orthorhombic Fr₃FeBr₅ in Ibam, orthorhombic
functional: r2SCAN+U+rVV10
volume magnetization μ_0M: 0.13 T